Simulation summary

## Pca2_1 ZrO₂ (111) slab in vacuum (10 cation layers), polar axis c, with 1 × (F⁻ added on the positive face and O replaced by F on the negative face) per 46 Å² cell
PBEsol on r²SCAN+rVV10 geometries results
remark: not checked against measurements
specific surface energy (mean of both faces, relative to the crystal and free HF and H2O at 0 K): 0.8 J m-2
energy with respect to the bulk monoclinic (P21/c) phase and isolated HF and H₂O molecules at 0 K: 162.8 meV per cation
energy of the parent bulk crystal relative to the bulk monoclinic (P21/c) phase: 52.3 meV per cation
formation energy per surface charge pair from the bare film and HF, with H₂O as byproduct (negative values are favorable): -3.788 eV
ΔE_vac (P+ surface minus P− surface): 0.35 eV